DFT results

Within r²SCAN+SOC, ZrMoAl6 (P4/mmm) is found to have a mean density of states in a window of roughly ±0.4 eV centred on EF of 0.329 states/eV per atom.
Within r²SCAN, Ti6RhCu (Fmmm) is found to have a mean density of states in a window of roughly ±0.4 eV centred on EF of 0.980 states/eV per atom.
Vanadium replacing zirconium (6-fold site) in ZrWC2 (P3) (1 out of 9) was studied in TM, where its mean density of states in a window of roughly ±0.4 eV centred on EF equals 0.412 states/eV per atom.
marcasite-type RuN2 was studied in PBEsol, where its mean density of states in a window of roughly ±0.4 eV centred on EF equals 0.486 states/eV per atom.
Within r²SCAN, a Zn_Co center (site 1 of 2) in MnFe4Co2 (R3m) (Zn doping level: 25%) is found to have a mean density of states in a window of roughly ±0.4 eV centred on EF of 0.747 states/eV per atom, a spin polarisation in the vicinity of the Fermi level of -59.27 %, a total spin magnetic moment of the cell of 34.9 μ_B and a largest on-site spin moment of 3.506 μ_B.
Within HSE06, SrCa5Zn6 (Cmmm) is found to have a mean density of states in a window of roughly ±0.4 eV centred on EF of 0.555 states/eV per atom.
A neutral V_Ti center (next to 12 Fe and 4 Ti) in Ti3Fe8Al (R3m) (36-atom supercell) was studied in r²SCAN (remark: doubtful: the average over energy may be far from the value at the Fermi level itself, and can even change the other way), where its mean density of states in a window of roughly ±0.4 eV centred on EF equals 0.591 states/eV per atom.
Within LDA, Hf2CuSi4 (Cmcm) is found to have a mean density of states in a window of roughly ±0.4 eV centred on EF of 0.259 states/eV per atom.
Within r²SCAN+D3(BJ), a neutral S vacancy (site 5 of 6) in Sn4S6SeTe (P3m1) (36-atom cell) is found to have a mean density of states in a window of roughly ±0.4 eV centred on EF of 0.143 states/eV per atom.
Within WC, Sc2NO (C2/c) is found to have a mean density of states in a window of roughly ±0.4 eV centred on EF of 0.262 states/eV per atom.
Within r²SCAN+SOC, an Ag_Ru center (site 1 of 9) in Ru9Ir7 (P3m1) (Ag doping level: 11.1%) is found to have a mean density of states in a window of roughly ±0.4 eV centred on EF of 0.913 states/eV per atom.
Within BEEF-vdW, Zn substituting for Cu (next to 4 Al and 10 Cu) in Ru2Cu7Al3 (P3m1) (14.3% Zn) is found to have a mean density of states in a window of roughly ±0.4 eV centred on EF of 0.546 states/eV per atom.